## bare TiN(100) surface, bis(ethylcyclopentadienyl)ruthenium adsorbed on a full inhibitor layer of hexafluoroacetylacetone (enol) (bound by Hhfac → C5HO2F6* + ½ H2; 2.8 per nm²), less one molecule per cell,, surface cell area 1.78 nm², p = 10 Pa
transition-state theory on rev-vdW-DF2//r²SCAN+rVV10 results
remark: not checked against measurements; its electronic state is in doubt; with estimated vibrations
log10 of the equilibrium site occupancy (fraction of sites) by the intact molecule at 250 °C, neglecting reactions: -10.3

## wurtzite GaN with In on 16.7% of the cation sites, (0001) film at -2% biaxial strain, one quasi-random Ga40In8N48 cell
LDA results
remark: not checked against measurements
electromechanical coupling coefficient k_t²: 1.1 %

## α-quartz SiO2 (space group P3221), As on O's site, net spin 1 μB at charge +2 and 0 μB at charge +1, in a metastable form at charge +2
HISS results
remark: the spin is unsure; a lower state was found
generalized coordinate change ΔQ, charge states +2/+1: 8.30 amu^½ Å
maximum atomic displacement between charge states +2 and +1: 0.61 Å

## clean Cu(111), one impact of a neutral 5 eV H atom, projectile launched perpendicular to the surface, aimed to miss one top-layer copper atom by 0.71 Å and another by 1.90 Å, 0 K target, depths taken from the highest host atom, negative above it
r²SCAN molecular dynamics results
remark: the total energy wasn't well conserved; one trajectory, not a mean; leaves out the loss to the electrons, which may be larger
E_kin of the projectile at 0.3 fs: 5.09 eV
E_kin of the projectile at 2.2 fs: 6.06 eV
E_kin of the projectile at 4 fs: 7.11 eV
E_kin of the projectile at 5.8 fs: 5.27 eV
E_kin of the projectile at 6.7 fs: 3.32 eV
E_kin of the projectile at 8 fs: 5.90 eV

## amorphous In-Ga-Zn-O (In:Ga:Zn = 2:3:1), Zn atom (bonded to 4 O at 1.92 to 2.24 Å), pristine, quenched model 2
HSE06 on r²SCAN geometries results
remark: such values missed their lab check; a learned potential made the glass
⁶⁷Zn quadrupolar coupling constant C_Q: 29.3 MHz

## amorphous Ga2O3, O atom (neighbours Ga at 1.84 Å (which has 4 O), Ga at 1.88 Å (4 O), Ga at 2.04 Å (4 O); 2.99 Å from the defect) at an O vacancy holding one H (charge 0; as H on metal; the missing O was bonded to 3 Ga; nearest metals Ga at 1.8 Å, Ga at 1.9 Å, Ga at 2.1 Å, Ga at 3.1 Å and Ga at 3.3 Å)
HSE06 on r²SCAN geometries results
remark: a learned potential made the glass; this form is never the stable one in HSE06
site-projected s spin magnetisation (PAW sphere): 0.015 electrons
on-site p spin magnetisation within the PAW radius: 0.069 electrons

## (111)-oriented germanium in which every top surface atom carries one H atom, etch step (*Ge)3GeF + HF(g) + HF(g) → (*Ge)2GeF2 + *GeH + HF(g) (HF breaking the Ge-Ge back bond, with a second HF as the proton's relay), supercell cross-section 1.25 nm²
transition-state theory on rev-vdW-DF2//r²SCAN+rVV10 results
remark: r2SCAN+rVV10 missed its lab check on barriers
log10 k (k in s⁻¹, reaction from the adsorbed state, 25 °C): -20.1
log10 k (k in s⁻¹, reaction from the adsorbed state, 250 °C): -6.2
log10 k (k in s⁻¹, reaction from the adsorbed state, 600 °C): 1.1

## gaseous ReO2Br⁺, doublet, cation of: bromodioxorhenium
ωB97X-D3(BJ) results
Hirshfeld charge on Re: 1.01 e
Hirshfeld atomic charge of each O: -0.12 e
Hirshfeld charge on Br: 0.22 e
spin population (Hirshfeld) of the rhenium atom: 0.89
Hirshfeld Nα − Nβ for each O atom: 0.04
spin population (Hirshfeld) of the bromine atom: 0.03

## AlCl adsorbed on Al/Ni-terminated NiAl(110) precovered with 10.7 O per nm², 0.94 nm² cell
r²SCAN+rVV10//rev-vdW-DF2 results
remark: the same calculation in rev-vdW-DF2 missed its lab check on clean surfaces
adsorption energy (negative values indicate binding): -4.74 eV
ΔE_ads relative to the clean surface (positive = weaker adsorption): -1.87 eV

## hydrolysis of the Si-H bond of Si(GeH3)(SiH3)(OH)-H (SiGe cluster model) in water, 3 additional explicit water molecules, pure water, direct pathway without an adduct
ωB97M-V/SMD//B3LYP-D4 results
remark: this method missed its lab check
free energy of activation ΔG_act (25 °C, max. rise from reactants or any prior minimum): 108.3 kJ mol⁻¹
log10 k (Eyring, per bond, k in s⁻¹, 25 °C, pure water): -6.2

## wurtzite aluminum nitride (space group P63mc), Al antisite on the N site, charge 0, spin 1, about C3v symmetry, nucleus: Al with 3 N at 1.86 to 1.87 Å and 1 Al at 2.32 Å, 2.32 Å from the atom with the most spin, mean of 3 alike
PBEsol on HSE06 geometries results
remark: the isotropic part lacks core polarization
²⁷Al Fermi contact coupling A_iso: 104 MHz
²⁷Al dipolar hyperfine coupling b (A∥ = a_iso + 2b): 12.9 MHz

## the reaction CH3CH(CH3)NCHCH3* → CH3CH(CH3)NCCH3* + H* on Ni/Si-terminated NiSi(111)
harmonic transition-state theory on RPBE//rev-vdW-DF2 results
log10(kf/s⁻¹) at 200 °C: 9.4
log10(kf/s⁻¹) at 300 °C: 10.1
log10(kf/s⁻¹) at 400 °C: 10.6
log10 of the reverse rate constant in s⁻¹ at 300 °C, per site at unit coverages: 6.2
log10 of the reaction probability per incident gas molecule at 300 °C: -3.3

## the gas-phase dissociative ionization e⁻ + MoF4(NH2) → MoF4 + NH2⁺ + 2 e⁻
ωB97M-V//ωB97X-D3(BJ) results
remark: not checked against measurements
thermodynamic energy threshold E_thr at 0 K: 14.04 eV

## 1T-HfS2 (monolayer, free-standing), defect: K adatom
dielectric-dependent range-separated hybrid r²SCAN results
remark: a shallow level, mostly set by the cell's size; depends on the cell's size; such values missed their lab check
E(0/+1) - E_VBM: 2.39 eV
E_CBM - E(0/+1): 0.67 eV
CTL (+1/0) w.r.t. vacuum: -5.11 eV

## tetragonal PTO, Ni replacing Pb, under the most favourable growth conditions for the dopant, Δμ_Ni = 0 eV and Δμ_Pb = -0.26 eV relative to the elemental phases
r²SCAN with HSE06 band edges + a polaron self-interaction correction results
remark: not checked against measurements
defect formation energy at the valence band maximum (q = +1): -0.08 eV

## 0°-aligned InSe bilayer with one layer shifting laterally from AbbA BccB to AbbA CaaC registry, with +2% biaxial strain applied, stacking notation starts at the bottom, capitals mark anions
rev-vdW-DF2 results
remark: not checked against measurements; sensitive to the choice of valence shells
layer-layer binding energy: 15.91 meV Å⁻²
barrier height along the sliding path: 22.72 meV per unit cell
energy barrier per unit area for interlayer sliding: 1.549 meV Å⁻²
maximum interlayer shear stress: 330 MPa

## N2O on mono-F-terminated Si(100)-(2×1), both dimer atoms carrying one F each, undissociated, 0.85 molecules/nm²
rev-vdW-DF2//r²SCAN+rVV10 results
remark: not checked against measurements; at best metastable, as a reacted form is lower in r2SCAN+rVV10
E_ads (negative for stable adsorption): -0.30 eV

## tetragonal (P42/nmc) HfO2 with Y on 6.25% of the cation sites, Si on 3.12% of the cation sites and compensating vacancies on 1.56% of the O sites, stress-free, one quasi-random Hf29Y2SiO63 cell
r²SCAN+rVV10 results
density: 10.051 g/cm3
effective phonon frequency of the polar modes: 212 cm⁻¹

## Au2 cluster on Ag(111), best structure from the search, no reaction with the substrate
PBEsol results
remark: the same calculation in r2SCAN+rVV10 missed its lab check
per-atom dissociation energy of the supported cluster into isolated adatoms: 0.08 eV
energy to remove one atom from the cluster as an isolated adatom: 0.16 eV
energy per atom relative to the bulk metal: 0.67 eV
per-atom atomisation energy of the adsorbed cluster into gas-phase atoms, leaving the clean slab: 3.07 eV

## In-Ga-O in the amorphous phase (In:Ga at. ratio 3:1), In atom (bonded to 6 O; to 5 O without the defect; 3.79 Å from the defect) at an O vacancy holding two H (charge 0; as two H on metals; the missing O was bonded to 3 In; nearest metals In at 1.9 Å, In at 2.1 Å, In at 2.1 Å, In at 3.7 Å and In at 3.7 Å)
HSE06 on r²SCAN geometries results
remark: such values missed their lab check, which had only other elements; a learned potential made the glass
¹¹⁵In NMR quadrupolar coupling parameter C_Q: -385 MHz

## charge-compensated Al-doped tetragonal HfO2 (P42/nmc) with Al on 6.25% of cation sites and vacancies on 1.56% of O sites, on a (111) polar-phase template at -3% epitaxial strain, in its own energetically favored orientation, one Hf30Al2O63 quasirandom configuration
r²SCAN+rVV10 results
remark: this method missed its lab check; the tetragonal cell is distorted, and is tetragonal only on average
εr^S (static, mean): 20.7
clamped static out-of-plane κ for a fourfold axis about 55° to the film normal: 20.1
smallest principal static relative permittivity, strain-clamped: 16.7
intermediate principal static dielectric constant (strain-clamped): 20.4
ε_max^S (static, largest principal value): 25.1

## *NH2 + *O → *NH + *OH on the mixed Co/Si-terminated CoSi2(110) surface
rev-vdW-DF2 results
breaking N-H bond distance at the TS: 1.48 Å
length of the forming H-O bond in the transition state: 1.15 Å
magnitude of the TS imaginary frequency with the slab atoms held fixed: 693 cm⁻¹
transition-state net Bader charge of the adsorbate: -2.32 e
zero-point energy correction to the forward activation energy: -0.14 eV

## TaN (space group P-6m2), interstitial F, under 1 bar each of HF and H2, if no compound forms
r2SCAN results
remark: not checked against measurements
log10 of the fluorine solubility (atoms per host atom) at 100 °C: -55.1
log10 of the fluorine solubility (atoms per host atom) at 400 °C: -33.0
log10 of the fluorine solubility (atoms per host atom) at 800 °C: -22.7

## glassy AlF3, reaction Al(NMe2)* + F* + HNMe2(g) → Al(NMe2)2* + HF(g) at a top Al atom (originally bonded to 5 F), 1.39 nm^2 surface supercell
RPBE//r²SCAN+rVV10 results
remark: not checked against measurements; one site of one small amorphous model
ligand-uptake reaction energy: 1.44 eV